Calculated properties

1. adsorbate-free Ru(0001), surface Ru atom (bonded to 9 Ru, and to O of the adsorbate; 0.1 Å above the adsorbate-free surface's top heavy atom) beside intact adsorbed N2O, surface concentration Γ = 0.99 nm⁻²: r²SCAN on r²SCAN+rVV10 geometries (remark: at best metastable, as a reacted form is lower) Bader charge on Ru in the ground state 0.21 e, q_Bader(Ru) with the core hole (hole charge included) -0.09 e